| formula | space group | system | expt. | functional | remark | surface formation energy [J/m2] |
|---|---|---|---|---|---|---|
| In3Mg2Ba3(0 0 1) | Cmcm, no. 63 | - | - | DFT (r2SCAN) | - | 0.5 |
| Pb2Sb2Te3(11-20) | R-3m, no. 166 | - | - | r2SCAN+rVV10 | perhaps lowered by a distortion | 0.3 |
| FeSiP3O11(01-12) | R-3c, no. 167 | - | - | r2SCAN+U | may be polar | 1.0 |
| antifluorite Mg2Ge | Fm-3m | (331) surface | - | DFT (r2SCAN) | - | 0.8 |
| Pd2CoSc(1 0 0) | P4/mmm, no. 123 | - | - | DFT-PBEsol | - | 2.0 |
| Cu2CsF6(1 0 1) | I4_1/amd, no. 141 | - | - | r2SCAN+rVV10 | - | 0.5 |
| MoV8Ge(1 0 -3) | P2/m, no. 10 | - | - | DFT (r2SCAN) | - | 2.4 |
| ZrNb3Fe8 | P3m1 | (11-20) surface | - | DFT (r2SCAN) | - | 2.6 |
| Au(1 1 0) | Fm-3m, no. 225 | - | Au (fcc, Fm-3m): mean surface energy 1.4 J/m² | DFT (r2SCAN) | - | 1.0 |
| Nb2VSe8S | P21/m | (10-2) surface | - | r2SCAN+rVV10 | perhaps lowered by a distortion | 0.2 |
| NbCaO3(1 1 1) | Pnma, no. 62 | - | - | DFT-PBEsol | - | 1.4 |
| Nb2CuBr2F12(0 0 1) | P-1, no. 2 | - | - | r2SCAN+rVV10 | - | 0.1 |
| BiLa2S(10-10) | P6_3/mmc, no. 194 | - | - | DFT (r2SCAN) | - | 0.7 |
| Mn2MgSr2P2O2(0 0 1) | I-4m2, no. 119 | - | - | DFT (r2SCAN) | - | 1.3 |
| FeMn3B2(1 0 2) | Fmm2, no. 42 | - | - | DFT (r2SCAN) | - | 2.6 |
| L21 AlFeCo2(2 1 0) | - | - | - | DFT (r2SCAN) | - | 2.8 |